DFT results

formula  case  functional  remark  ΔG°(25 °C) [kJ/mol]
the aqueous conversion of [Sb(C6H4O7)(H2O)2]⁻ (roughly square pyramidal, singlet, ligand bound by 1 alcohol O and 2 carboxyl O) to [Sb(C6H5O7)(OH)]⁻ (seesaw, singlet, ligand bound by 1 alcohol O and 2 carboxyl O, protonated at carboxyl O)  balanced by liquid water; ligand, in any protonation state: citrate  PBE0-D3(BJ)/SMD//B3LYP-D4 with no outer waters  not checked against measurements  -9.9